[HSE06] K₃Cu₃As₂ (R3̄m): ΔHf = -0.40 eV atom⁻¹
[r2SCAN] Sr₂CuO₂(OH)₂ (C2/m): ΔHf = -1.88 eV atom⁻¹